| Crystal | Symmetry | Method | Remark | Calculated band gap [eV] |
|---|---|---|---|---|
| Cd3 Mg2 Se2 Te4 Zn1 | C2, no. 5 | HSE | - | 1.90 |
| Ca1 Cu2 S4 Si1 | I4̄2m, no. 121 | evGW0@r2SCAN | doubtful: the k-mesh, or the interpolation on it, may be too coarse | 2.80 |
| As1 Mg2 Na4 Sb3 Zn2 | Fmm2, no. 42 | r²SCAN | - | 1.04 |
| tetragonal CsO₂ | - | r2SCAN+SOC | - | 0.00 |